CuAu-type CuInSe2 was studied in WC, where its frequency of the lowest Γ-point optical mode (negative values denote imaginary frequencies) equals 49.36 cm-1. hexagonal InY6Li in #187 was studied in PET-MAD-S 1.6 (machine-learned potential), where its frequency of the lowest Γ-point optical mode (negative values denote imaginary frequencies) equals -34.61 cm-1. Within MACE-MPA-0 (machine-learned potential), orthorhombic ordered Hf0.25Zr0.25Ti0.5S2 in #38 is found to have a frequency of the lowest Γ-point optical mode (negative values denote imaginary frequencies) of 38.03 cm-1. Within PET-OMAD-S (machine-learned potential), BaSrBi2Sb2 in Cm is found to have a frequency of the lowest Γ-point optical mode (negative values denote imaginary frequencies) of 33.87 cm-1. Within r²SCAN, Y2ScInN4 in Cm (-1% biaxial strain in the (001) plane) is found to have a frequency of the lowest Γ-point optical mode (negative values denote imaginary frequencies) of 117.6 cm-1, a mean high-frequency relative permittivity of 8.200 and a directionally averaged long-wavelength refractive index of 2.864. tetragonal Au2ZnO4 in #141 was studied in GGA-PBEsol, where its frequency of the lowest Γ-point optical mode (negative values denote imaginary frequencies) equals 53.47 cm-1. trigonal ordered Si0.125Ge0.875 in #156 (uniaxial [0001] strain of -4.5%, laterally clamped) was studied in Tersoff (force field), where its frequency of the lowest Γ-point optical mode (negative values denote imaginary frequencies) equals 69.98 cm-1. Within PET-OMAD-S (machine-learned potential), rhombohedral ordered AlP0.6As0.4 in #160 is found to have a frequency of the lowest Γ-point optical mode (negative values denote imaginary frequencies) of 54.01 cm-1. Within PET-OMat-S (machine-learned potential), orthorhombic Sn2WCrS8 in #25 is found to have a frequency of the lowest Γ-point optical mode (negative values denote imaginary frequencies) of 34.55 cm-1. Within MACE-MPA-0 (machine-learned potential), TiMoRu3Co3 in P4mm is found to have a frequency of the lowest Γ-point optical mode (negative values denote imaginary frequencies) of 112.3 cm-1. Within GFN1-xTB (tight binding), hexagonal BN in #187 is found to have a frequency of the lowest Γ-point optical mode (negative values denote imaginary frequencies) of 10.22 cm-1. Within PET-OMat-S (machine-learned potential), rhombohedral ZrTi2Nb2N5 in #160 is found to have a frequency of the lowest Γ-point optical mode (negative values denote imaginary frequencies) of 98.56 cm-1. rhombohedral ordered Mg0.5Zn0.5Se in #166 (-1% strain applied along the [0001] axis) was studied in GGA-PBE, where its frequency of the lowest Γ-point optical mode (negative values denote imaginary frequencies) equals 40.01 cm-1. Within DFT-LDA, trigonal VS2 in #164 is found to have a frequency of the lowest Γ-point optical mode (negative values denote imaginary frequencies) of 260.3 cm-1. Within LAK, cubic WO3 is found to have a frequency of the lowest Γ-point optical mode (negative values denote imaginary frequencies) of -288.4 cm-1. Within DFT-LDA, IrSi in P213 (+1% uniaxial strain along [001]) is found to have a frequency of the lowest Γ-point optical mode (negative values denote imaginary frequencies) of 115.0 cm-1. Within r²SCAN, rhombohedral ordered InP0.5As0.5 in #160 is found to have a frequency of the lowest Γ-point optical mode (negative values denote imaginary frequencies) of 49.49 cm-1. Within SevenNet-0 (machine-learned potential), an isolated sheet of ZrNCl (+1.5% in-plane uniaxial strain perpendicular to the shortest lattice vector) is found to have a frequency of the lowest Γ-point optical mode (negative values denote imaginary frequencies) of 98.99 cm-1. trigonal Sn3S5Se in #156 was studied in DFT-LDA, where its frequency of the lowest Γ-point optical mode (negative values denote imaginary frequencies) equals 26.33 cm-1. Within rigid-ion Morse (force field), orthorhombic ZrGeO4 in #31 is found to have a frequency of the lowest Γ-point optical mode (negative values denote imaginary frequencies) of 95.39 cm-1. Within PET-OMat-S (machine-learned potential), white tin (Sn) is found to have a frequency of the lowest Γ-point optical mode (negative values denote imaginary frequencies) of 58.97 cm-1. Within EAM (force field), tetragonal CoAl3 in #123 (+2.4% strain applied along the [100] axis) is found to have a frequency of the lowest Γ-point optical mode (negative values denote imaginary frequencies) of 129.2 cm-1. Within WC, BaGeF6 in R-3m (+2.4% biaxial strain in the (0001) plane, other dimensions held) is found to have a frequency of the lowest Γ-point optical mode (negative values denote imaginary frequencies) of 52.50 cm-1. Within SevenNet-l3i5 (machine-learned potential), tetragonal PbGeZr2O6 in #123 is found to have a frequency of the lowest Γ-point optical mode (negative values denote imaginary frequencies) of -230.9 cm-1. Within PET-MAD-S 1.6 (machine-learned potential), HfTiGe2 in P21/m is found to have a frequency of the lowest Γ-point optical mode (negative values denote imaginary frequencies) of 81.53 cm-1. Within GGA-PBEsol, rock-salt CsF in Fm-3m (+3% biaxial strain in the (001) plane) is found to have a frequency of the lowest Γ-point optical mode (negative values denote imaginary frequencies) of 78.24 cm-1. trigonal CaMg2PBi in #156 (+1.2% (11-20) biaxial strain) was studied in MACE-MPA-0+D3(BJ) (machine-learned potential), where its frequency of the lowest Γ-point optical mode (negative values denote imaginary frequencies) equals 100.4 cm-1. rhombohedral SrLi3AuSb2 in #160 was studied in MACE-MPA-0 (machine-learned potential), where its frequency of the lowest Γ-point optical mode (negative values denote imaginary frequencies) equals 33.96 cm-1. Within PET-OMat-S (machine-learned potential), Mg2SbCl in P3m1 is found to have a frequency of the lowest Γ-point optical mode (negative values denote imaginary frequencies) of 34.44 cm-1. W3MoO12 in Pmm2 (+1.6% biaxial strain in the (001) plane, other dimensions held) was studied in GGA-PBEsol, where its frequency of the lowest Γ-point optical mode (negative values denote imaginary frequencies) equals -284.0 cm-1. trigonal AgInPCl in #156 was studied in GGA-PBEsol, where its frequency of the lowest Γ-point optical mode (negative values denote imaginary frequencies) equals 27.63 cm-1. cubic ZrGa3 in #221 was studied in DFT-LDA, where its frequency of the lowest Γ-point optical mode (negative values denote imaginary frequencies) equals 123.6 cm-1.